DFT results

When a (110) slab of RhCoAl2 in #225 (16.4 Å film) is calculated with HSE06 (remark: doubtful: it includes the strain energy of another functional's geometry), the surface formation energy is 2.18 J m⁻². When a (110) slab of Au4Ag5 in #139 (12.2 Å film) is calculated with r2SCAN, the surface formation energy is 0.96 J m⁻². We ran HSE06 on a (001) slab of MgV5Ru6 in #71 (18.9 Å film) (remark: doubtful: it includes the strain energy of another functional's geometry) and found that its surface formation energy is 2.87 J m⁻². We ran PBEsol on the (100) surface of LaRhGa in P4/nmm (8.6 Å film) and found that its surface formation energy is 1.11 J m⁻². We ran HISS on a (001) slab of V2CuGa in #11 (8.3 Å film) (remark: doubtful: it includes the strain energy of another functional's geometry) and found that its surface formation energy is 1.50 J m⁻². When a (010) slab of CaAuZn2 in #63 (9.9 Å film) is calculated with r2SCAN, the surface formation energy is 0.76 J m⁻². We ran r2SCAN on a (010) slab of Ag2HgGeSeTe3 in #8 (4.4 Å film) and found that its surface formation energy is 0.33 J m⁻². We ran BEEF-vdW on a (010) slab of USi in #62 (7.0 Å film) (remark: doubtful: it includes the strain energy of another functional's geometry) and found that its surface formation energy is 1.29 J m⁻².